Simulation summary

Crystal, Symmetry, System, Functional, Remark, Substitution energy [eV]
HfFePtAl, "F-43m, #216", "In_Al defect, 1 out of 8", r2SCAN meta-GGA, -, 1.0
Cu3Ge (tricopper germanide), "P63/mmc, #194", "Ni_Cu defect, 1 out of 18", SevenNet-0 (machine-learned potential), -, -0.4
MgPd7As2Te2, "I4/mmm, #139", "Ge_As defect, 1 out of 4", r²SCAN+SOC, doubtful: it includes the strain energy of another functional's geometry, 0.3
Ir7Ga, "Fm-3m, #225", "Zn_Ga defect, 1 out of 4", PET-MAD-S 1.6 (machine-learned potential), -, 0.3